Relaxed structures from a DFT study of these cases:
- MoCl5 adsorbed on a full inhibitor layer of butanethiol (bound by BuSH → C4H9S* + H*; 3.6 per nm²) on bare CoSi2(111), ending in a Si-Co-Si trilayer
- the reaction MoCl5 → MoCl4* + Cl* at a full inhibitor layer of butanethiol (bound by BuSH → C4H9S* + H*; 3.6 per nm²) on bare CoSi2(111), ending in a Si-Co-Si trilayer
- the reaction [C4H9S]* + MoCl5 → Cl* + [C4H9S]MoCl4 at a full inhibitor layer of butanethiol (bound by BuSH → C4H9S* + H*; 3.6 per nm²) on bare CoSi2(111), ending in a Si-Co-Si trilayer
- MoCl5 adsorbed on a full inhibitor layer of butanethiol (bound by BuSH → C4H9S* + H*; 3.6 per nm²), less one molecule per cell, on bare CoSi2(111), ending in a Si-Co-Si trilayer

They can include metastable forms and reference structures, such as a clean host or a free molecule. Learned potentials proposed many of the starting structures, and made any amorphous part.

A slab (C12Co27H30S3Si54), relaxed in r2SCAN+rVV10 with the first 27 atoms held:
126
Lattice="11.2586 0 0 -5.6293 9.7502 0 0 0 27.5" pbc="T T F"
Si 0 0 6
Si 3.753 0 6
Si 7.506 0 6
Si -1.876 3.25 6
Si 1.876 3.25 6
Si 5.629 3.25 6
Si -3.753 6.5 6
Si 0 6.5 6
Si 3.753 6.5 6
Co 0 2.167 6.766
Co 3.753 2.167 6.766
Co 7.506 2.167 6.766
Co -1.876 5.417 6.766
Co 1.876 5.417 6.766
Co 5.629 5.417 6.766
Co -3.753 8.667 6.766
Co 0 8.667 6.766
Co 3.753 8.667 6.766
Si 1.876 1.083 7.532
Si 5.629 1.083 7.532
Si 9.382 1.083 7.532
Si 0 4.333 7.532
Si 3.753 4.333 7.532
Si 7.506 4.333 7.532
Si -1.876 7.583 7.532
Si 1.876 7.583 7.532
Si 5.629 7.583 7.532
Si 0.003 2.157 9.03
Si 3.755 2.166 9.037
Si 7.492 2.151 9.028
Si -1.86 5.432 9.029
Si 1.872 5.436 9.026
Si 5.616 5.42 9.036
Si -3.763 8.672 9.038
Si 0.015 8.664 9.025
Si 3.739 8.682 9.023
Co 0.012 4.332 9.832
Co 7.516 4.325 9.808
Co -1.872 7.607 9.848
Co 1.891 1.076 9.877
Co 5.63 1.06 9.88
Co 9.365 1.082 9.864
Co 3.736 4.342 9.853
Co 1.894 7.596 9.883
Co 5.603 7.592 9.86
Si 11.252 0.006 10.639
Si 1.875 3.247 10.64
Si -1.87 3.256 10.604
Si 5.629 3.253 10.584
Si -3.752 6.503 10.563
Si 0.002 6.507 10.618
Si 3.759 0 10.685
Si 3.745 6.491 10.671
Si 1.874 9.747 10.688
Si 1.901 1.055 12.138
Si 9.335 1.126 12.113
Si -0.004 4.349 12.075
Si 3.741 4.344 12.127
Si 7.539 4.364 12.059
Si -1.897 7.601 12.119
Si 5.569 7.587 12.128
Si 5.631 1.072 12.156
Si 1.911 7.599 12.159
Co 7.477 6.516 12.847
Co 5.64 3.255 12.868
Co 0 6.491 12.939
Co 11.234 0.039 12.991
Co 1.863 3.229 13.033
Co -1.86 3.289 12.973
Co 3.772 0.01 13.137
Co 7.51 0.002 13.128
Co 3.749 6.451 13.098
Si -0.027 2.184 13.481
Si 3.811 2.232 13.504
Si 7.489 2.297 13.545
Si 1.825 5.393 13.494
Si 5.712 5.363 13.506
Si -1.914 5.481 13.517
Si 0.014 8.595 13.494
Si -3.841 8.604 13.554
Si 3.774 8.674 13.564
H -0.077 0.735 14.416
H -1.249 2.95 14.399
H 1.186 2.909 14.432
S 7.713 0.948 15.248
S 3.991 7.277 15.257
S -2.558 9.107 15.257
H 5.324 1.034 15.486
H 1.623 7.607 15.582
H 2.448 1.623 15.832
H 1.179 0.463 16.247
C 6.148 1.133 16.194
H 6.111 3.27 16.196
C 2.419 7.177 16.194
C 2.255 0.647 16.28
H 2.207 6.109 16.3
H 6.12 0.278 16.877
C 6.074 2.459 16.931
H 5.079 2.52 17.393
H 2.674 8.918 17.434
H 8.126 2.654 17.54
C 2.497 7.844 17.555
C 2.793 0.582 17.7
H 3.887 0.62 17.678
H 0.349 7.918 17.71
H 2.494 2.681 18.041
C 7.134 2.677 18.001
H 6.963 4.836 18.025
H 3.345 7.446 18.124
H -3.101 9.374 18.158
C 1.199 7.605 18.327
H 1.072 6.528 18.481
H 1.179 1.677 18.618
C 2.271 1.736 18.55
H 7.106 1.849 18.719
C 6.933 4 18.728
H 5.961 4.029 19.228
H 7.702 4.166 19.483
H 1.246 9.407 19.531
C 1.165 8.325 19.666
C 2.884 1.746 19.944
H 3.971 1.848 19.888
H 0.236 8.126 20.202
H 1.994 8.011 20.305
H 2.669 0.816 20.475
H 2.503 2.572 20.545

A slab (C12Cl5Co27H30MoS3Si54, net moment 2.8 μB), relaxed in r2SCAN+rVV10 with the first 27 atoms held:
132
Lattice="11.2586 0 0 -5.6293 9.7502 0 0 0 27.5" pbc="T T F"
Si 0 0 6
Si 3.753 0 6
Si 7.506 0 6
Si -1.876 3.25 6
Si 1.876 3.25 6
Si 5.629 3.25 6
Si -3.753 6.5 6
Si 0 6.5 6
Si 3.753 6.5 6
Co 0 2.167 6.766
Co 3.753 2.167 6.766
Co 7.506 2.167 6.766
Co -1.876 5.417 6.766
Co 1.876 5.417 6.766
Co 5.629 5.417 6.766
Co -3.753 8.667 6.766
Co 0 8.667 6.766
Co 3.753 8.667 6.766
Si 1.876 1.083 7.532
Si 5.629 1.083 7.532
Si 9.382 1.083 7.532
Si 0 4.333 7.532
Si 3.753 4.333 7.532
Si 7.506 4.333 7.532
Si -1.876 7.583 7.532
Si 1.876 7.583 7.532
Si 5.629 7.583 7.532
Si 7.483 2.139 9.031
Si 0.012 2.153 9.029
Si 3.766 2.177 9.035
Si -1.845 5.426 9.04
Si 5.598 5.418 9.032
Si 1.883 5.452 9.031
Si -3.747 8.677 9.038
Si 0.012 8.668 9.048
Si 3.726 8.676 9.03
Co 9.351 1.073 9.826
Co 0.032 4.338 9.801
Co 7.502 4.316 9.787
Co 1.915 1.072 9.852
Co 5.628 1.066 9.884
Co 3.739 4.36 9.856
Co -1.869 7.593 9.918
Co 1.879 7.601 9.909
Co 5.603 7.59 9.856
Si 7.49 6.476 10.437
Si -1.863 3.26 10.542
Si -0.004 0.024 10.581
Si 1.888 3.249 10.614
Si 5.62 3.254 10.587
Si 3.779 0.003 10.714
Si 0.017 6.494 10.673
Si 3.727 6.504 10.69
Si 1.867 9.744 10.712
Si 0.046 4.339 12.035
Si 7.552 4.391 12.047
Si 1.929 1.08 12.102
Si 9.322 1.146 12.064
Si 3.714 4.371 12.143
Si 5.545 7.651 12.111
Si 5.644 1.094 12.172
Si -1.793 7.616 12.237
Si 1.875 7.59 12.229
Co -3.77 6.589 12.676
Co -1.859 3.322 12.847
Co -0.031 0.108 12.879
Co 5.656 3.297 12.869
Co 1.869 3.222 12.96
Co 0.031 6.405 13.015
Co 7.504 0.019 13.124
Co 3.754 6.499 13.088
Co 3.821 0.038 13.159
Si -0.043 2.223 13.424
Si 5.704 5.417 13.382
Si 3.813 2.258 13.509
Si 7.527 2.317 13.511
Si -3.851 8.694 13.456
Si 3.795 8.73 13.544
Si -1.927 5.457 13.563
Si 1.888 5.351 13.714
Si 0.053 8.573 13.707
H -0.105 0.784 14.33
H 1.203 2.91 14.348
H -1.352 2.98 14.265
S 7.802 1.042 15.236
S 4.484 7.48 15.184
S -2.716 9.232 15.212
H 5.466 1.462 15.591
H 1.421 1.373 15.658
Cl -2.651 5.806 15.691
Cl 2.196 5.056 15.948
Mo -0.201 5.615 15.892
Cl 0.169 8.1 15.879
C 2.037 0.71 16.259
C 6.327 1.453 16.26
H 6.885 3.536 16.288
Cl -0.571 3.317 16.432
H 3.507 2.25 16.5
H 2.534 7.998 16.525
C 3.568 7.749 16.749
H 1.377 0.088 16.869
H 9.973 0 16.975
H 6.213 0.63 16.966
C 6.523 2.774 16.986
C 3.018 1.489 17.121
H 5.533 3.108 17.318
H 3.587 6.793 17.267
H 3.806 0.824 17.492
C 4.258 8.831 17.564
H 5.275 8.506 17.813
H 8.428 2.304 17.874
H 1.478 2.753 17.945
C 7.448 2.672 18.193
Cl -0.153 6.041 18.23
C 2.326 2.165 18.303
H 8.097 4.738 18.265
H 3.631 3.887 18.467
H 2.477 9.472 18.584
H 7.039 1.925 18.884
C 7.614 4.003 18.91
C 3.477 9.113 18.85
H 1.915 1.39 18.96
C 3.272 3.062 19.089
H 6.644 4.404 19.219
H 2.73 7.126 19.349
H 9.599 0.19 19.37
H 4.145 2.511 19.45
H 8.235 3.899 19.801
C 3.357 7.91 19.778
H 2.769 3.501 19.952
H 4.34 7.482 19.995
H 2.903 8.197 20.727
